Computed values

rMS-RPBEl gives Zr substituting for Sc in LaScAl4 (F-43m) (1 in 4) a mean density of states in a window of roughly ±0.4 eV centred on EF of 0.570 states/eV per atom.